First-principles data

Crystal & Space group & Method & Long-wavelength index of refraction & Electronic contribution to the dielectric constant & Real part of the complex refractive index at 589 nm & Δn (long-wavelength limit) & Birefringence Δn at 589 nm & E$_{onset}$ (direct absorption, α = 1/μm) [eV] \\
\hline
Ra2CmMoO6 & I4/mmm & r2SCAN+U shifted to the HSE06 gap & 2.30 & 5.27 & 2.48 & 0.116 & 0.112 & 1.93 \\